DFT results

compound, space group, case, method, remark, result
"Ge(100)-(2×1), with one OH and one H on each dimer, and every OH on the same side of the row", -, "reaction O-H* + WF6 → O-WF5* + HF (first ligand exchange), 1.28 nm² cell", transition-state theory on HSE06-D3(BJ)//r2SCAN+rVV10, r2SCAN+rVV10 missed its lab check on barriers, "log10 of the reaction rate per free site in s⁻¹ from the gas at 1 Torr and 100 °C 0.8; log10 of the reaction rate per free site in s⁻¹ from the gas at 1 Torr and 200 °C 0.8; log10 of the reaction rate per free site in s⁻¹ from the gas at 1 Torr and 300 °C 0.7; log10 of the reaction rate per free site in s⁻¹ from the gas at 1 Torr and 400 °C 0.8; log₁₀ of the first-order rate constant for reaction from the adsorbed state, in s⁻¹, at 100 °C 3.5; log₁₀ of the first-order rate constant for reaction from the adsorbed state, in s⁻¹, at 200 °C 5.6"
COH* → CO* + H* on N/Ti-terminated TiN(100), -, -, rev-vdW-DF2, not checked against measurements, "reaction energy relative to isolated adsorbed species, without coadsorbate interactions -0.77 eV"
amorphous In-Ga-Zn oxide (In:Ga:Zn = 2:3:1), -, "In atom (bonded to 5 O and 1 H; to 6 O without the defect; 1.92 Å from the defect) at an O vacancy holding one H (charge +1; as H on metal; the missing O was bonded to 2 In, 1 Ga and 1 Zn; nearest metals Ga at 1.8 Å, In at 2.1 Å, Zn at 2.5 Å, In at 2.5 Å and In at 3.6 Å)", DFT-r2SCAN, "not checked against measurements; a learned potential made the glass; without the cell's charged background, about 0.2 eV higher per unit of positive charge; with the core hole its sign may differ", "initial-state In 1s core-level binding energy shift relative to the In average in the defect-free film 0.59 eV; In 1s binding energy shift in the initial-state approximation, relative to the same atom without the defect 0.43 eV"
"bare, unpassivated (001) surface of the C54 polymorph of TiSi2", -, "C atom (bonded to H and 2 C; one of 4 alike) of intact adsorbed CoCp2, θ = 0.64 nm⁻²", r2SCAN+rVV10, "the thin slab distorts; the surface is metastable, as it has a lower form; partly dissociated, with a bond stretched by over 18%", "bond length d(C-H) 1.08 Å; shortest C–C bond 1.40 Å; d_max(C–C) 1.41 Å; height along the surface normal, measured from the adsorbate-free slab's topmost heavy atom 4.4 Å"
an O vacancy near the interface of amorphous SiO2 on amorphous InGaZnO4 (model 2), -, "5.4 Å into the amorphous SiO2 from interface 1, total charge 0, reaction: Si-Si + HF → Si-F + H-Si", r2SCAN+rVV10, one path at one site in one model; not checked against measurements, "energy of the initial state with respect to the neutral site plus free HF -0.62 eV; relative energy of the transition state (zero: separated neutral site and HF gas molecule) 1.34 eV; EFS − E(site⁰) − E(HF, gas) -1.53 eV"
gas-phase reaction Rh(cod)Cp → Rh(cod) + Cp, -, "cod: 1,5-cyclooctadiene", CCSD(T)//PBE0-D3(BJ), not checked against measurements, 298 K enthalpy of reaction 416.5 kJ/mol
"hydroxylated m-ZrO2(001), OH_br density = 7.5 nm⁻² (br = bridging)", -, "reaction O-H* + O-HfCl3* → (O)2HfCl2* + HCl (later ligand exchange; following O-H* + HfCl4 → O-HfCl3* + HCl; the grafted Hf is bonded to two O and one OH of the surface), in-plane supercell area 1.07 nm²", ωB97M-V//r2SCAN+rVV10, r2SCAN+rVV10 missed its lab check on barriers; a lower path may exist; the saddle may be that of another motion, "energy barrier 2.10 eV; Eb,rev referenced to the adsorbed products 0.13 eV; overall reaction barrier, maximum energy rise from any state to a subsequent state, including product desorption 2.47 eV"
"(Y,Si):HfO2, tetragonal P42/nmc, 12.5% Y plus 6.25% Si cation-site substitution with compensating vacancies on 3.12% of O sites", -, "fully relaxed, single Hf26Y4Si2O62 SQS", DFT-r2SCAN, "the same calculation in r2SCAN+rVV10 missed its lab check; the tetragonal cell is distorted, and is tetragonal only on average; the cell is held, and may deform if free", "average clamped static dielectric constant 31.9; smallest principal static relative permittivity, strain-clamped 22.9; middle eigenvalue of the static dielectric tensor at fixed strain 30.9; maximum principal static dielectric constant, strain-clamped 41.9"
antipolar Pbca phase of Hf0.5Zr0.5O2 with 3.12% cation-site Ta and 1.56% anion-site N substitution, -, "fully relaxed, single Zr16Hf15TaO63N SQS", DFT-PBEsol, not checked against measurements, shortest edge length of the pseudo-cubic unit cell 5.003 Å; intermediate axis length of the pseudocubic unit cell 5.058 Å; length of the longest pseudocubic cell edge 5.229 Å
wurtzite GaN, "P63mc, #186", "Cd-on-Ga substitution (CdGa), q = -1, defect density 1×10²⁰ cm⁻³, RTA at 300 K, without phonon-carrier scattering", r2SCAN + T-matrix and Boltzmann transport, this method missed its lab check on dopants that give free carriers; the defect's scattering is probably a little low, 50% accumulation frequency of the lattice thermal conductivity 2.1 THz; phonon MFP Λ at κ_cum/κL = 50% 670 nm
bare (0001) surface of α-Al2O3, -, "ordered monolayer of the alcohol C4H10O (R-OH → RO* + H*, R = butyl, H* on a surface anion), grafting density 2.56 molecules/nm², 1 per simulation cell", BEEF-vdW on rev-vdW-DF2 geometries, not checked against measurements, reaction energy per molecule relative to the uncoated surface and gas-phase molecules (negative = favorable) -1.86 eV
amorphous SiO2 with 4.1 OH nm⁻² after the reaction O-H* + MoOCl4 → O-MoOCl3* + HCl, -, "H2 adsorbed, in-plane cell area 1.45 nm²", r2SCAN+rVV10, one patch of a glass that a learned potential made; the slab has a lower form, "adsorption-induced change in cell dipole moment, positive with the positive end outward 0.01 e Å; ZPE correction to E_ads 0.03 eV; harmonic-limit adsorption entropy at 250 °C, 1 bar -44 J/(mol K)"
CuAl2, "I4/mcm, #140", Zn-on-Al substitution (ZnAl), RPBE + defect scattering theory, not checked against measurements, isotropic average of the dilute-limit defect resistivity per at.% 0.681 μΩ cm per at.%
substitutional Zn on the Ta site in amorphous TaC, -, mean of the per-site values, RPBE on r2SCAN geometries, not checked against measurements; a learned potential made the glass, E_sub (vs. bulk Zn and bulk Ta) 2.61 eV
surface reaction CH3C(O)2CHC(CH2)O* + O* ⟶ CH3C(O)2CHC(CH)O* + OH* on the Ru(10-15) slab, -, -, RPBE//rev-vdW-DF2, not checked against measurements, "reaction energy relative to isolated adsorbed species, without coadsorbate interactions 0.66 eV"
tetragonal P4mm PbTiO3(001) ferroelectric capacitor with V(001) electrodes under short-circuit boundary conditions, -, "monodomain ferroelectric of 17 cation planes with TiO2 terminations, bcc vanadium epitaxially strained to it, atomically sharp interfaces", r2SCAN+rVV10, "not checked against measurements; the electrode is strained by up to 7.9%; sensitive to the k-mesh; carriers spilled into the film in r2SCAN+rVV10, so barriers and fields reflect a pinned band edge, not the interface", electric displacement D at the film center 87.3 μC cm⁻²
bare Mo(110), -, "C atom (in C5H5; bonded to H and 2 C, and to Mo of the surface) of the adsorbed product of the step RuCp2 → Ru(C5H5)* + C5H5*, coverage 0.89 per nm²", r2SCAN ΔSCF on r2SCAN+rVV10 geometries, not checked against measurements; the product may have lower forms, "C 1s CLS (reference: C bonded to H, 2 C and Ru in RuCp2 gas, adsorbate-free surface WF added) -1.40 eV; initial-state part of the C 1s shift (relative to C bonded to H, 2 C and Ru in gaseous RuCp2, after adding the adsorbate-free surface's work function) 1.25 eV; final-state (screening) part of the C 1s shift (relative to C bonded to H, 2 C and Ru in gaseous RuCp2, after adding the adsorbate-free surface's work function) -2.65 eV"
α-LiBi, -, "(111) single crystal, transport along [1-10], fully diffuse surface scattering (p = 0)", r2SCAN + a Boltzmann size-effect model, not checked against measurements; its bulk resistivity comes from a calculation that missed its lab check, electrical resistivity at T = 295 K for a square cross-section interconnect line with 5 nm width 30.4 μΩ·cm; electrical resistivity at T = 295 K for a square cross-section interconnect line with 10 nm width 19.5 μΩ·cm; electrical resistivity at T = 295 K for a square cross-section interconnect line with 20 nm width 14.3 μΩ·cm
"bare W(110) against ZrO2(-111) (monoclinic, hydroxylated, 4.5 bridging OH per nm²)", -, "initial uptake of tetrakis(dimethylamido)hafnium after the inhibitor (dimethylamino)trimethylsilane (100 Pa; a full layer wherever it stays), 10 Pa precursor partial pressure", transition-state theory on optB88-vdW//r2SCAN+rVV10 (no better than guessing on published processes), "r2SCAN+rVV10 missed its lab check on sticking probabilities; first steps on ideal surfaces, not a film's selectivity; this approach missed its lab check on selectivity; uptake on W(110) may be too high", "lg of the substrate-to-substrate uptake rate ratio, W(110) divided by ZrO2, T = 150 °C 39.0"
CF3 adsorbed on bare Cu(111), -, "coverage 1.14 per nm², intact", r2SCAN+rVV10, -, shortest C-Cu bond length between adsorbate and surface 1.97 Å; largest change in C-F bond length on adsorption 0.050 Å
isolated neutral Kr–Sr atom pair, -, "lowest-lying state found, measured from the free-atom dissociation limit", scalar-relativistic ωB97M-V, not checked against measurements, pair interaction energy at an interatomic distance of 1.3 Å 70.51 eV; pair interaction energy at an interatomic distance of 1.4 Å 50.37 eV; pair interaction energy at an interatomic distance of 1.5 Å 36.21 eV; pair interaction energy at an interatomic distance of 1.6 Å 26.17 eV; pair interaction energy at an interatomic distance of 1.8 Å 13.72 eV; pair interaction energy at an interatomic distance of 2 Å 7.182 eV
reaction between adsorbed Al(CH3CH(CH2)CH3)3Cl and adsorbed TiCl3 that yields adsorbed Al(CH3CH(CH2)CH3)2Cl and adsorbed Ti(CH3CH(CH2)CH3)Cl3 on the Al-terminated (110) surface of Al3Ti, -, -, RPBE//rev-vdW-DF2, "only an estimate, as no saddle converged", activation energy relative to the separately adsorbed reactants 0.92 eV
amorphous In-Ga-Zn oxide (In:Ga:Zn = 4:2:3), -, "Ga atom (bonded to 5 O; 2.47 Å from the defect) at interstitial H (charge -1; as a hydroxyl; nearest metals Zn at 2.4 Å, Ga at 2.5 Å, Zn at 3.0 Å, In at 3.2 Å and Ga at 3.3 Å)", LAK on r2SCAN geometries, "such values missed their lab check; a learned potential made the glass; it may ionize in a larger cell; metals trap two of the electrons, and in HSE06 such forms are almost never as stable as charge +1; includes a lasting rearrangement of the glass", C_Q(⁷¹Ga) 8.2 MHz
monoclinic HfO2, "P21/c, #14", "F at an interstitial site (F_i), spin-polarized, total moment 1 μB at charge state 0 and 0 μB at charge state -1, not the lowest-energy structure but a metastable one at charge state -1", HISS + one-dimensional multiphonon theory with HSE06 coupling, "the host also self-traps holes; from an extrapolated curve; such values missed their lab check badly, and real capture can be far faster", "hole capture cross-section σp at 300 K via direct multiphonon emission, defect charge q = -1 before capture 3.6e-15 cm²"
CH3CO(a) → CH3C(a) + O(a) on the Ir(111) facet, -, -, RPBE//rev-vdW-DF2, not checked against measurements, "reaction energy relative to isolated adsorbed species, without coadsorbate interactions -0.02 eV"
single Nb adatom on suspended graphene containing a triple vacancy, -, at the top of the penetration barrier, r2SCAN+rVV10, -, "distance from the sheet's mid-plane 0.01 Å; net Bader charge of Nb 1.74 e; Hirshfeld spin population of Nb, N↑ − N↓ 0.87 μB; total magnetic moment 1 μB; distance of closest approach between Nb and C atoms 2.03 Å; deformation energy, E_def, of the 2D sheet 2.45 eV"
"HCO adsorbed on the NiSi (010) facet terminated by nickel and silicon (b axis shortest, c axis longest)", -, -, rev-vdW-DF2, this method missed its lab check, "energy of formation from CH4(g), H2O(g) and H2(g) 0.72 eV"
gas-phase reaction TiCl4 + C6H5OH → Ti(OC6H5)Cl3 + HCl, -, "second reactant: a molecular model of a phenolic hydroxyl; surface modeled: an oxidised carbon mask, or a resist", ωB97M-V//ωB97X-D3(BJ), not checked against measurements, H(products) − H(reactants) at 298 K -11.7 kJ/mol; ΔG of reaction at 100 °C and 1 bar -12.5 kJ/mol; ΔG of reaction at 200 °C and 1 bar -11.7 kJ/mol; ΔG of reaction at 300 °C and 1 bar -10.8 kJ/mol; ΔG of reaction at 400 °C and 1 bar -9.9 kJ/mol
gas-phase reaction InCl3(NH3) → InCl3 + NH3, -, -, a collision-limit estimate on ωB97M(2)//PBE0-D3(BJ), not checked against measurements, "log10(k∞,max/s⁻¹) at 200 °C 3.5; log10(k∞,max/s⁻¹) at 300 °C 5.9; log10(k∞,max/s⁻¹) at 400 °C 7.5"
"aqueous conversion of [CdF2(H2O)4] (distorted octahedral, singlet) to [CdF2(H2O)2] (tetrahedral, singlet)", -, mass-balanced with liquid-phase water, PBE0-D3(BJ)/SMD//B3LYP-D4 with no outer waters, not checked against measurements, standard-state Gibbs free energy change (25 °C) -4.5 kJ/mol
β-Si3N4(0001) with 6.0 NH2 and 6.0 NH per nm², -, "C atom (in C3H9HfO3; bonded to 3 H and O; one of 3 alike) of the adsorbed product of the step N-H* + Hf(OMe)4 → N-Hf(OMe)3* + MeOH, coverage 0.67 per nm²", r2SCAN+rVV10, the product may have lower forms, "bond length d(C-H) 1.10 Å; bond length d(C-O) 1.39 Å; height along the surface normal, measured from the adsorbate-free slab's topmost heavy atom 3.5 Å"
indium-doped wurtzite GaN (33.3% of cation sites), -, "stress-free, one Ga32In16N48 SQS, most favourable unconstrained ferroelectric reversal path identified in a cell of 48 f.u.", DFT-r2SCAN, not checked against measurements, polarization switching barrier 106.7 meV per formula unit